First-principles data

| Formula | Symmetry | System | Theory | Minimum Ar-Ta distance [Å] | Minimum Ar-N distance [Å] | Distance from Ar to the nearest ideal Ta lattice site (vacant) [Å] |
|---|---|---|---|---|---|---|
| ditantalum nitride | P3̄1m | argon in an interstitial position (Arᵢ), lowest-energy site, Ar coordinated by 6 Ta and 6 N, host Ta pushed off lattice sites | r²SCAN | 2.26 | 2.72 | 1.50 |